Calculated properties

Compound, Space group, System, Method, Result
NaLi2Ti3H3F18, P1, -, r2SCAN0, net magnetic moment μ 0.00 μB/atom
Ca5 P3(11-21) slab, #193, -, r2SCAN+rVV10, work function 2.54 eV
Cl1 H2 N1 Rb2, #166, -, r2SCAN+rVV10, density ρ 2.84 g/cm³; energy relative to the most stable decomposition products 253 meV atom⁻¹; cohesive energy (E_coh) 2.87 eV per atom
Bi2 Fe2 O5, #2, -, r2SCAN+U+rVV10, maximum on-site magnetic moment 3.90 μ_B; μ_0M_s 0.00 T; absolute DOS spin polarization at E_F 0.00 %; E(lowest non-FM order) − E(FM) -142 meV per magnetic atom
TiTa3O6, R-3, -, r2SCAN+U, net magnetic moment μ 0.00 μB/atom
Nb2OS2, I4/mmm, -, r2SCAN+rVV10, net magnetic moment μ 0.00 μB/atom
Hf3 K3 Na2 Te14 Ti4, #164, "double counting: fixed, bands: r2scan, kelvin: 600", "r2SCAN+DMFT at 600 K with a fixed double counting, paramagnetic", DMFT spectral gap in the paramagnetic state 0.0 eV; largest long-lived local moment along one axis in paramagnetic DMFT 1.00 μ_B; maximum DMFT instantaneous local moment √⟨m_z²⟩ 1.71 μ_B
Al1 Ir1 Nb1 Te5, #12, -, r2SCAN+rVV10, atomic volume 28.3 Å³ per atom
AsSe2, P21, -, G0W0@r2SCAN (with r2SCAN's spin-orbit coupling added), theoretical smallest direct gap from G0W0 with spin-orbit coupling 1.58 eV; theoretical difference between the direct and fundamental band gaps (G0W0+SOC) 0.05 eV
Cu1 Li1 Mn3 Se4, #215, -, r2SCAN, K_0 41 GPa
Lu2 O6 Ru1, #150, -, r2SCAN, atomic volume 12.7 Å³ per atom
Al5 La4 O18 Os1 Sr2, #147, -, HSE06, E_form -3.10 eV per atom
WS4, C2, -, r2SCAN+rVV10, net magnetic moment μ 0.00 μB/atom
Ge1 Li1 Se1, #15, -, r2SCAN+rVV10, E_form -0.74 eV per atom
MoC (molybdenum monocarbide), #38, (104) facet, r2SCAN, specific surface energy 3.51 J m⁻²
Au6 Ti1, #85, -, r2SCAN, atomic volume 17.1 Å³ per atom